BiSb3STe5 (Pm) was studied in r²SCAN+rVV10, where its mean electron mass equals 0.11 m_e.
Within DFT (LDA), HgBeZn2S2Se2 (P2) is found to have a mean electron mass of 0.13 m_e.